Computed values

TiNi4 in I4/m was studied in DFT (LDA), where its density of states within about 0.2 eV of the Fermi energy equals 1.279 states/eV per atom.
CrB-type YSi in Cmcm was studied in vdW-DF-cx, where its density of states within about 0.2 eV of the Fermi energy equals 0.522 states/eV per atom and its Fermi velocity averaged over the Fermi surface equals 4.282 10⁵ m/s.
PtPdSi in F-43m was studied in MS-PBEl, where its density of states within about 0.2 eV of the Fermi energy equals 0.452 states/eV per atom and its Fermi velocity averaged over the Fermi surface equals 6.339 10⁵ m/s.
Ba2CuO3 in Immm (-0.5% uniaxial deformation along [001]) was studied in DFT (LDA), where its density of states within about 0.2 eV of the Fermi energy equals 0.119 states/eV per atom.